First-principles data

compound; symmetry; case; theory; remark; highest phonon wavenumber at q = 0 (without LO–TO splitting) [cm^-1]
hafnium disilicide (HfSi2); Fddd; at the lattice parameters of VSi2; PET-MAD-S 1.6 (machine-learned potential); without LO-TO splitting; 518
Bi2S3Sb2Te3; C2/m; -; PBE+D3(BJ); without LO-TO splitting; 233